DFT results

formula, space group, theory, result
MgHf3O4, No. 221, HISS, lowest optical phonon at the zone centre (negative if imaginary) -466.4 cm⁻¹
ordered Cd0.5Zn0.5O, No. 141, PBEsol, volume 11.5 Å³/atom